* Si at the Σ11 (332)[1-10] symmetric tilt grain boundary in bcc W, one solute atom per 0.94 nm²: r2SCAN (remark: not checked against measurements) free-surface segregation energy from a substitutional site in bulk W (negative if bound) (solute left where the cleavage finds it) -2.30 eV